We ran PBEsol on Si: the Si(001) surface with 3 Ge and 2 H added, and 1 Si removed, structure 73ae13 and found that its energy relative to the starting structure is 0.51 eV.